{"formula": "Ge3N4", "sg": "I-43d", "xc": "vdW-DF-cx", "theoretical electronic band gap [eV]": 2.0}